{"formula": "amorphous SiO2 with an areal OH density of 4.1 groups/nm²", "case": "reaction O-H* + O-GeCl3* → (O)2GeCl2* + HCl (later ligand exchange; following O-H* + GeCl4 → O-GeCl3* + HCl; the grafted Ge is bonded to one O of the surface), surface cell area 1.45 nm²", "xc": "transition-state theory on ωB97M-V//r2SCAN+rVV10", "remark": "r2SCAN+rVV10 missed its lab check on barriers; a higher saddle may lie on the way; one patch of a glass that a learned potential made", "log10 of the rate constant of crossing the barrier in s⁻¹ (100 °C)": -5.2, "log10 of the rate constant of crossing the barrier in s⁻¹ (200 °C)": -1.5, "log10 of the rate constant of crossing the barrier in s⁻¹ (300 °C)": 0.9, "log10 of the rate constant of crossing the barrier in s⁻¹ (400 °C)": 2.6}